Simulation summary

* La-Y-Mg compound LaYMg₆ [R3̄m, no. 166]: r2SCAN unscreened free-electron (Drude) plasma energy 4.00 eV, position of the lowest plasmon resonance 11.13 eV, percentage of solar radiation absorbed by an opaque slab 40 %, T_vis of a 10 nm film 18 %, width of the hyperbolic region 0.00 eV, average imaginary part of the interband relative permittivity (800–2500 nm) 25
* tantalum iridium sulfide Ta₂IrS₆ [C2/m, no. 12]: r2SCAN+rVV10 unscreened free-electron (Drude) plasma energy 2.29 eV, minimum principal-axis bare plasma energy ħω_p,min 0.30 eV, position of the lowest plasmon resonance 21.73 eV, interband transition threshold 0.33 eV, percentage of solar radiation absorbed by an opaque slab 67 %, T_vis of a 10 nm film 55 %